Crystal & Space group & Functional & Remark & Direct-transition absorption onset at α = 1 × 10⁴ cm⁻¹ [eV] & Computed onset–gap separation (E_onset − E_gap) [eV] & Direct-transition absorption onset at α = 10 × 10⁴ cm⁻¹ [eV] & Direct optical absorption coefficient α at λ = 589 nm [per μm] & Ideal PCE at 0.5 μm absorber thickness (direct transitions only) [%] \\
\hline
CsH₂SI & Pmma & r²SCAN+rVV10 shifted to the HSE06 gap & - & 4.88 & 0.16 & 5.51 & 0.00 & 0.0 \\
CuCd₂(AsO₄)₂ & P-1 & r²SCAN shifted to the HSE06 gap & - & 3.81 & 0.18 & 4.88 & 0.00 & 0.2 \\
gadolinium oxide (GdO₂) & C2/m & r²SCAN shifted to the HSE06 gap & - & 5.74 & 0.24 & 5.86 & 0.00 & 0.0 \\
Li₃HF₂ & P3m1 & r²SCAN shifted to the HSE06 gap & - & 7.00 & 0.94 & 7.01 & 0.00 & 0.0 \\
TbTm₃(PO₄)₄ & Cm & r²SCAN shifted to the HSE06 gap & 4f levels left out & 8.30 & 0.22 & 8.49 & 0.00 & 0.0 \\
Na₅ClF₄ & C2/m & r²SCAN shifted to the HSE06 gap & - & 6.93 & 0.86 & 7.98 & 0.00 & 0.0 \\
rubidium sodium mercury fluoride (RbNaHgF₆) & P312 & r²SCAN shifted to the HSE06 gap & - & 3.46 & 0.88 & 3.56 & 0.00 & 1.0 \\
Ba₄BiSbO₈ & Cmmm & r²SCAN shifted to the HSE06 gap & - & 3.25 & 0.56 & 3.49 & 0.00 & 2.0 \\
Y2InO4Br & Cmcm & r²SCAN shifted to the HSE06 gap & - & 4.88 & 0.16 & 5.61 & 0.00 & 0.0 \\
scandium aluminum oxide (Sc₃AlO₆) & Cmc2₁ & r²SCAN shifted to the HSE06 gap & - & 6.14 & 0.15 & 6.34 & 0.00 & 0.0 \\
C10H11NO4S & P-1 & r²SCAN+rVV10 shifted to the HSE06 gap & - & 3.37 & 0.28 & 4.03 & 0.00 & 1.4 \\
GdBi₃O₄Br₄ & P4mm & r²SCAN+rVV10 shifted to the HSE06 gap & - & 3.82 & 0.90 & 4.32 & 0.00 & 0.4 \\
C₇H₄N₂O₂ & P2₁2₁2₁ & r²SCAN+rVV10 shifted to the HSE06 gap & - & 3.74 & 0.00 & 3.75 & 0.00 & 0.4 \\
lanthanum tantalum oxide (La₃TaO₇) & Cmmm & r²SCAN shifted to the HSE06 gap & - & 5.40 & 0.29 & 5.64 & 0.00 & 0.0 \\
Ba2CuO2I & P21/m & r²SCAN+rVV10 shifted to the HSE06 gap & - & 4.00 & 0.10 & 4.70 & 0.00 & 0.0 \\
BaSrGeS₄ & P2₁/m & r²SCAN+rVV10 shifted to the HSE06 gap & - & 3.65 & 0.11 & 4.46 & 0.00 & 0.6 \\